Computed values

scalar-relativistic r2SCAN gives a neutral Nb atom interacting with a neutral W atom in vacuum (lowest electronic state found, spin-unrestricted) a net number of unpaired electrons at 1.4 Å of 1, a net number of unpaired electrons at 1.5 Å of 1, a net number of unpaired electrons at 1.6 Å of 1 and a net number of unpaired electrons at 1.8 Å of 1.